Calculated properties

monoclinic zirconium(IV) oxide [P2₁/c], pair made of a H interstitial and Zr-site La, charge +1, spin 1/2, about C1 symmetry, nucleus: Zr with 7 O at 2.01 to 2.37 Å, 2.13 Å from the atom with the most spin | PBEsol on HSE06 geometries (remark: a lower, rearranged state exists) | CQ(⁹¹Zr): -44.8 MHz | Voronoi spin population of the atom: -0.010 electrons
gaseous NbO(OMe)2, name: dimethoxooxoniobium | G0W0@ωB97X-D3(BJ)//ωB97X-D3(BJ) (remark: not checked against measurements) | binding energy of the occupied level numbered 1 from the HOMO, degenerate sets counted once: 7.5 eV | binding energy of the occupied level numbered 2 from the HOMO, degenerate sets counted once: 10.8 eV | binding energy of the occupied level numbered 3 from the HOMO, degenerate sets counted once: 11.1 eV | binding energy of the occupied level numbered 4 from the HOMO, degenerate sets counted once: 11.5 eV | binding energy of the occupied level numbered 5 from the HOMO, degenerate sets counted once: 12.0 eV | binding energy of the occupied level numbered 6 from the HOMO, degenerate sets counted once: 12.5 eV
monoclinic (P21/c) ZrO₂ with N on 1.56% of the anion sites and Cl on 1.56% of the anion sites, Zr₃₂O₆₂NCl cell at its equilibrium lattice parameters | hybrid DFT (HSE06) | average clamped static dielectric constant: 19.8 | lowest principal static dielectric constant at constant strain: 16.8 | second-largest principal static permittivity at constant strain: 20.6 | highest principal static relative permittivity at constant strain: 22.0
gas-phase DEA to PH₂(hmds) forming PH₂ + hmds⁻, hmds: bis(trimethylsilyl)amido | r2SCAN-D4//ωB97X-D3(BJ) (remark: not checked against measurements) | thermodynamic threshold energy at 0 K: 0.61 eV
amorphous oxide with a metal composition of In:Ga:Zn = 3:1:1, In atom (bonded to 6 O; 3.40 Å from the defect) at interstitial H (charge +1; as a hydroxyl; nearest metals Zn at 2.4 Å, In at 2.6 Å, In at 2.7 Å, In at 2.8 Å and In at 3.4 Å) | DFT (r2SCAN) (remark: not checked against measurements; a learned potential made the glass; without the cell's charged background, about 0.2 eV higher per unit of positive charge; with the core hole its sign may differ) | initial-state ΔBE(In 1s) vs. the In mean in the defect-free film: -0.30 eV | change in the atom's initial-state In 1s binding energy on introducing the defect: -0.01 eV
titanium disilicide [Cmcm], interstitial Zn diffusion, a < c < b | PBEsol on r2SCAN geometries (remark: not checked against measurements) | diffusion barrier along [100]: 1.61 eV | activation energy for migration within the (010) plane: 1.65 eV | migration energy for three-dimensional diffusion: 2.48 eV | solution energy at the highest saddle point, relative to bulk Zn: 5.24 eV
Si3Ge (P-4m2) with Sb on 0.521% of the Si sites (1.9×10²⁰ cm⁻³), ordered alloy, periodic array of neutral dopants, site beside 2 Si and 2 Ge, at the undoped r2SCAN lattice, site symmetry mm2, no spin-orbit coupling | LAK on r2SCAN geometries (remark: not checked against measurements; another form is close in energy, and other methods may prefer it) | band velocity at the Fermi surface normalized to the undoped band's (corrected for the dopant array's band folding): 0.99 | unfolded spectral weight at the Fermi wave vector kF: 98 % | Sb-derived fraction of the band at the Fermi level EF: 1.7 % | projection of the pristine host band onto the atom the dopant replaces, at the Fermi surface: 0.4 %
the reactant complex of the gas-phase reaction Ru(C2H5)Cp(CO)2 + Si(NH2)(OSiH3)3 → Ru(NH2)Cp(CO)2 + Si(OSiH3)3(CH2CH3), singlet; second reactant: a molecular model of an amino group on oxide; surface modeled: silicon oxynitride | ωB97X-D3(BJ) | r(Ru–C) of the scissile bond: 2.13 Å | Mayer bond order for the ruthenium–carbon bond that undergoes cleavage in the reaction: 0.91 | r(Si–N) of the scissile bond: 1.70 Å | Mayer bond order for the silicon–nitrogen bond that undergoes cleavage in the reaction: 1.35 | r(Ru–N) for the bond made in the reaction: 5.46 Å | Mayer bond order for the ruthenium–nitrogen bond established in the course of the reaction: 0.00
bare Co(0001), surface Co atom (bonded to 9 Co, and to W of the adsorbate; 0.1 Å below the adsorbate-free surface's top heavy atom) beside the adsorbed product of the step WCl5 → WCl4* + Cl*, coverage 1.19 per nm² | RPBE ΔSCF on r2SCAN+rVV10 geometries (remark: its lab check passed, but had no case like this; the program warned about the relaxation's electronic state; the product may have lower forms; about the mean of a spin-split line) | Co 2p3/2 binding energy shift relative to the substrate peak: 0.31 eV
amorphous In-Ga-Zn oxide (In:Ga:Zn = 2:3:1), O atom (bonded to 2 In and 2 Ga at 1.87 to 2.47 Å), defect-free, quenched sample 8 | DFT (r2SCAN) (remark: such values missed their lab check; a learned potential made the glass) | ¹⁷O quadrupolar coupling constant C_Q: -3.81 MHz | quadrupole asymmetry parameter η: 0.84
reaction Ir(acac)(CO)₂* → Ir(CO)₂* + acac* on Ir(111) precovered with 5.0 C₂H₅ per nm², 1.61 nm² cell, acac: acetylacetonate | harmonic transition-state theory on RPBE//rev-vdW-DF2 (remark: DFT didn't follow the whole path; may be too fast, as any rise to the separated fragments isn't counted) | log₁₀ of the reaction probability per gas-surface collision at 300 °C, without blocking by the layer: -59.5
reaction Pt(CH3)3Cp(g) + 8 (CH3)2NNH2(g) → Pt(s) + 8 CH3NCH2(g) + 8 HCN(g) + 15 H2(g) | optB88-vdW//rev-vdW-DF2 (remark: this method missed its lab check, putting depositions too far uphill) | reaction energy (electronic): 12.84 eV | ΔG at 200 °C with each gas at 1 bar: -6.14 eV | ΔG at 300 °C with each gas at 1 bar: -9.23 eV | ΔG at 400 °C with each gas at 1 bar: -12.37 eV
4H-carborundum, pair made of C-site F and Si-site As, 4H polytype, charge +1, spin 1/2, on the hexagonal site of Si and the quasi-cubic site of C, about C1 symmetry, nucleus: As with 3 C at 1.96 to 2.00 Å, part of the defect, 3.16 Å from the atom with the most spin | r2SCAN on HSE06 geometries (remark: the isotropic part lacks core polarization; in a test radical the isotropic part was over 25% off the all-electron value) | A_iso(⁷⁵As): 816 MHz | ⁷⁵As anisotropic hyperfine constant b (A∥ = a + 2b): 23.0 MHz
cleavage of Si₂H₆* into SiH₃SiH₂* and H* on the (100) face of Co/Si-terminated CoSi predosed with 2.6 acac per square nanometre, 1.56 nm² cell, acac: acetylacetonate | harmonic transition-state theory on r2SCAN+rVV10//rev-vdW-DF2 (remark: the same calculation in rev-vdW-DF2 missed its lab check on clean surfaces' barriers; the surface itself rearranges; the layer rearranges into a higher form than its reference, and a lower one may exist; it may split as it lands; the slab's lower magnetic state isn't used) | log₁₀ of the forward rate constant kf (s⁻¹) at 200 °C: 12.3 | log₁₀ of the forward rate constant kf (s⁻¹) at 300 °C: 12.4 | log₁₀ of the forward rate constant kf (s⁻¹) at 400 °C: 12.5
alpha-aluminum(III) oxide, Al-site Ag, charge +1, spin 1/2, about C1 symmetry, nucleus: O with 3 Al at 1.87 to 1.99 Å and 1 Ag at 1.97 Å, 1.97 Å from the atom with the most spin, mean of 2 alike | PBEsol on HSE06 geometries | isotropic part of the ¹⁷O hyperfine tensor: -14.0 MHz | ¹⁷O anisotropic HFCC A_aniso (A∥ = A_iso + 2A_aniso): -7.96 MHz | ¹⁷O CQ: -6.39 MHz | Voronoi spin population of the atom: 0.044 electrons
HCN on Rh(100) | detailed balance with unit sticking on optB88-vdW//rev-vdW-DF2 (remark: the same calculation in rev-vdW-DF2 missed its lab check on binding energies) | log10(k_des/s⁻¹) at 200 °C: -4.7 | log10(k_des/s⁻¹) at 300 °C: -0.9 | log10(k_des/s⁻¹) at 400 °C: 1.7